Calculations on orthorhombic Y2MnGe3 (No. 25) with r²SCAN yield an elastic constant C44 of 42.2 GPa, an elastic constant C55 of 48.1 GPa and an elastic constant C66 of 41.3 GPa. With r²SCAN, we obtain for orthorhombic Ti4Cr2Ge5 (No. 72) an elastic constant C44 of 87.5 GPa, an elastic constant C55 of 79.6 GPa and an elastic constant C66 of 89.5 GPa. Calculations on CaLaAuSe3 (Cmcm) with r2SCAN+rVV10 yield an elastic constant C11 of 107 GPa, an elastic constant C12 of 37.3 GPa, an elastic constant C13 of 25.1 GPa, an elastic constant C22 of 76.6 GPa, an elastic constant C23 of 37.5 GPa and an elastic constant C33 of 84.8 GPa. Calculations on monoclinic Rb5LiNiSi2O8 (No. 15) with r2SCAN+U yield an elastic constant C44 of 12.3 GPa, an elastic constant C55 of 38.6 GPa, an elastic constant C66 of 12.1 GPa, an elastic constant C15 of 18.3 GPa, an elastic constant C25 of -9.6 GPa and an elastic constant C35 of 13.7 GPa. Calculations on monoclinic Y3Pt4Zn2 (No. 12) with r²SCAN yield an elastic constant C44 of 27.1 GPa, an elastic constant C55 of 41.7 GPa, an elastic constant C66 of 40.7 GPa, an elastic constant C15 of -9.3 GPa, an elastic constant C25 of -21.1 GPa and an elastic constant C35 of -4.4 GPa. With r2SCAN+rVV10, we obtain for orthorhombic Zr2GaTe (No. 63) an elastic constant C11 of 170 GPa, an elastic constant C12 of 32.3 GPa, an elastic constant C13 of 75.0 GPa, an elastic constant C22 of 61.4 GPa, an elastic constant C23 of 30.5 GPa and an elastic constant C33 of 190 GPa. With r²SCAN, we obtain for orthorhombic Sr2RhIr2 (No. 71) an elastic constant C11 of 195 GPa, an elastic constant C12 of 105 GPa, an elastic constant C13 of 36.8 GPa, an elastic constant C22 of 268 GPa, an elastic constant C23 of 45.0 GPa and an elastic constant C33 of 131 GPa. With r2SCAN+U, we obtain for cubic Ba2CaFeO6 (No. 225) an elastic constant C11 of 220 GPa, an elastic constant C12 of 67.1 GPa and an elastic constant C44 of 53.8 GPa. Calculations on monoclinic CaTeO3 (No. 4) with r²SCAN yield an elastic constant C11 of 29.8 GPa, an elastic constant C12 of 15.4 GPa, an elastic constant C13 of 15.5 GPa, an elastic constant C22 of 97.3 GPa, an elastic constant C23 of 17.5 GPa and an elastic constant C33 of 81.4 GPa. With r²SCAN, we obtain for monoclinic Ti2V5Mo4 (No. 12) an elastic constant C46 of 13.0 GPa. With r²SCAN, we obtain for tetragonal Ti4Mo (No. 87) an elastic constant C11 of 165 GPa, an elastic constant C12 of 103 GPa, an elastic constant C13 of 86.5 GPa, an elastic constant C33 of 210 GPa, an elastic constant C44 of 42.4 GPa and an elastic constant C66 of 41.5 GPa. With r2SCAN+U+rVV10, we obtain for monoclinic Ni3(PO4)2·8H2O (No. 12) an elastic constant C11 of 116 GPa, an elastic constant C12 of 23.9 GPa, an elastic constant C13 of 63.1 GPa, an elastic constant C22 of 71.0 GPa, an elastic constant C23 of 31.3 GPa and an elastic constant C33 of 139 GPa. With r²SCAN, we obtain for triclinic LiCd4Ge5O14(OH) (No. 2) an elastic constant C45 of -1.7 GPa, an elastic constant C46 of -2.6 GPa and an elastic constant C56 of 4.2 GPa. Calculations on trigonal SrSn(AsO4)2 (No. 147) with r²SCAN yield an elastic constant C15 of 2.0 GPa. Calculations on Y3BS6 (Cmc21) with r²SCAN yield an elastic constant C11 of 139 GPa, an elastic constant C12 of 41.7 GPa, an elastic constant C13 of 50.1 GPa, an elastic constant C22 of 113 GPa, an elastic constant C23 of 35.5 GPa and an elastic constant C33 of 138 GPa. With r2SCAN+rVV10, we obtain for MnSb4Se7 (C2/m) an elastic constant C46 of -0.5 GPa.